Relaxed structures from a DFT study of these cases:
- cleavage on the (100) plane of IrO2 (P42/mnm); rutile-type structure
- the (100) surface of IrO2 (P42/mnm); rutile-type structure, cut between atomic planes 0.53 Å apart, with O outermost on both sides

They can include metastable forms, forms that only their symmetry keeps from distorting, and reference structures, such as a clean host or a free molecule. Many lattices were held, and may come from another functional. Learned potentials proposed many of the starting structures, and made any amorphous part.

A slab (8 Ir and 16 O atoms), relaxed in r2SCAN with the first 6 atoms held:
24
Lattice="3.161 0 0 0 4.488 0 0 0 29.9" pbc="T T F"
O 0 1.385 12.982
Ir 1.581 2.244 13.841
O 0 3.103 14.7
O 1.581 0.859 15.226
Ir 0 0 16.085
O 1.581 3.629 16.944
O 1.581 0.717 6.187
Ir 0 0.032 7.109
O 1.581 3.584 7.927
O 0 1.343 8.523
Ir 1.581 2.249 9.342
O 0 3.12 10.201
O 1.581 0.869 10.745
Ir 0 0.005 11.6
O 1.581 3.628 12.456
O 0 1.384 17.47
Ir 1.581 2.249 18.326
O 0 3.113 19.181
O 1.581 0.876 19.725
Ir 0 0.005 20.584
O 1.581 3.587 21.403
O 0 1.34 22
Ir 1.581 2.276 22.817
O 0 2.961 23.739

A slab (8 Ir and 16 O atoms, net moment 1.6 μB), relaxed in r2SCAN with the first 6 atoms held:
24
Lattice="3.161 0 0 0 4.488 0 0 0 29.9" pbc="T T F"
O 0 1.385 12.982
Ir 1.581 2.244 13.841
O 0 3.103 14.7
O 1.581 0.859 15.226
Ir 0 0 16.085
O 1.581 3.629 16.944
O 1.581 0.718 6.178
Ir 0 0.045 7.1
O 1.581 3.553 7.89
O 0 1.313 8.556
Ir 1.581 2.247 9.344
O 0 3.129 10.193
O 1.581 0.875 10.752
Ir 0 0.006 11.597
O 1.581 3.625 12.451
O 0 1.381 17.476
Ir 1.581 2.25 18.329
O 0 3.119 19.174
O 1.581 0.885 19.733
Ir 0 0.003 20.582
O 1.581 3.557 21.37
O 0 1.309 22.036
Ir 1.581 2.289 22.826
O 0 2.961 23.748

A slab (8 Ir and 16 O atoms, net moment 0.8 μB), relaxed in r2SCAN with the first 6 atoms held:
24
Lattice="3.161 0 0 0 4.488 0 0 0 29.9" pbc="T T F"
O 0 1.385 12.982
Ir 1.581 2.244 13.841
O 0 3.103 14.7
O 1.581 0.859 15.226
Ir 0 0 16.085
O 1.581 3.629 16.944
O 1.571 0.722 6.193
Ir 3.151 0.03 7.109
O 1.57 3.574 7.919
O 3.153 1.326 8.538
Ir 1.573 2.247 9.342
O 3.154 3.124 10.196
O 1.576 0.872 10.749
Ir 3.157 0.005 11.6
O 1.577 3.625 12.453
O 0.003 1.383 17.475
Ir 1.584 2.251 18.329
O 0.004 3.119 19.176
O 1.587 0.886 19.733
Ir 0.007 0.006 20.583
O 1.588 3.563 21.375
O 0.009 1.314 22.036
Ir 1.59 2.293 22.828
O 0.01 2.965 23.75
